Simulation summary

Crystal  Symmetry  Method  Result
BaSe3Si  C2/m  r2SCAN+rVV10  bulk modulus 32 GPa
AgCu4Tm  F-43m  r²SCAN  field gradient Vzz (Tm) 0.00 ×10²¹ V/m²; field gradient Vzz (Cu) -4.07 ×10²¹ V/m²; field gradient's asymmetry (Cu) 0.00; quadrupole coupling size (Cu) 21.6 MHz; highest NQR line (Cu) 10.8 MHz; field gradient Vzz (Ag) 0.00 ×10²¹ V/m²
hafnium monosulfide  P63/mmc  r²SCAN  permittivity at 633 nm (ε1) 0.51; permittivity at 633 nm (ε2) 19
LaTe3  Cmcm  r2SCAN+rVV10  elastic constant (C44) 14.3 GPa; elastic constant (C55) 51.6 GPa; elastic constant (C66) 14.1 GPa
tetragonal lithium manganese dioxide  -  r2SCAN+U shifted to the HSE06 gap  refractive index at long wavelengths 2.04; electronic permittivity 4.15; refractive index at 589 nm 2.10; birefringence at long wavelengths 0.303; birefringence at 589 nm 0.336; Abbe number 23
Ca3IrGa3  C2/m  r²SCAN  permittivity at 633 nm (ε1) -1.9; permittivity at 633 nm (ε2) 14
GaLi2Ni3O8  C2/m  r2SCAN+U  electrons per atom (filled shells, O 2p) 4.9; band centre from the valence band top (filled shells, O 2p) -3.59 eV
AlSn3Sr  C2/m  r²SCAN  colour CIELAB (L*) 84; colour CIELAB (a*) 0.00; colour CIELAB (b*) -1; colour CIELAB (C*) 1
SrCr2SnO6  R3  r2SCAN+U  shear modulus 89.6 GPa; Young's modulus 229 GPa; Poisson ratio 0.28; density 5.87 g/cm³; hydrostatic bulk modulus 167 GPa; universal anisotropy index 0.10
CrNi14Ge  P4/mmm  r²SCAN  electrons per atom (filled shells, Ge 4p) 3.2; band centre from the Fermi level (filled shells, Ge 4p) -5.09 eV
Br6Cs2Si  Fm-3m  r²SCAN  r2SCAN gap without the coupling 2.02 eV
As2LaLi3  P-3m1  r²SCAN  field gradient Vzz (La) -1.61 ×10²¹ V/m²; field gradient's asymmetry (La) 0.00; quadrupole coupling size (La) 8.02 MHz; highest NQR line (La) 1.72 MHz; field gradient Vzz (As) 0.98 ×10²¹ V/m²; field gradient's asymmetry (As) 0.00
C30H28B2N2O4  P-1  r2SCAN+rVV10  electrons per atom (filled shells, C 2p) 2.8; band centre from the valence band top (filled shells, C 2p) -4.75 eV; electrons per atom (filled shells, H 1s) 0.7; band centre from the valence band top (filled shells, H 1s) -5.69 eV; electrons per atom (filled shells, B 2p) 1.4; band centre from the valence band top (filled shells, B 2p) -5.53 eV
CoLaN4Zr2  Cmcm  r²SCAN  shear modulus 116 GPa; Young's modulus 292 GPa; Poisson ratio 0.26; density 7.07 g/cm³; hydrostatic bulk modulus 200 GPa; universal anisotropy index 0.07
C14H11Cl2NO  Cc  r2SCAN+rVV10 shifted to the HSE06 gap  refractive index at 589 nm (at 5° from c) 1.76; refractive index at 589 nm (along b) 1.84; refractive index at 589 nm (nearly perpendicular to the bc plane) 1.94
F5Tl2  C2/c  r²SCAN  nearest neighbours (Tl–F) 2.24 Å